DFT results

Formula & Space group & System & Method & Remark & net magnetization [μ_B/atom] \\
\hline
CsMnBr3 & P63/mmc & +2% biaxial strain in the (0001) plane, other dimensions held & PBEsol+U & not the ground state & 1.00 \\
B$_8$CrMn & P2/m & - & PBEsol & - & 0.06 \\
Co$_3$Fe$_3$Ni$_2$ & Fmmm & on the lattice of Fe3Co3Pd2 & PBEsol & - & 1.76 \\
FeGeNi$_2$ & Fm$\bar{3}$m & - & PBEsol & - & 0.79 \\